Simulation summary

amorphous SiO$_{2}$ surface with 4.1 OH groups per nm², band of the antisymmetric C-H stretch of CH2 bonded to C and Si (mixed with the antisymmetric C-H stretch of CH2 bonded to two C; one mode per cell) at the reacting site after the step O-H* + Si(nPr)Cl3 → O-Si(nPr)Cl2* + HCl, 1.5 nm² surface cell by rev-vdW-DF2 (remark: one small patch, and a learned potential made the glass; the product may have lower forms) -> average interatomic distance in the bonds that stretch 1.106 Å